Simulation summary

Q: What does r2SCAN+SOC give for a Sc substitutional on Sr in Sr$_{2}$BaS$_{3}$ [Immm] (1 of 10 replaced) (remark: doubtful: it includes the strain energy of another functional's geometry)?
A: The ΔE$_{sub}$ is 1.82 eV.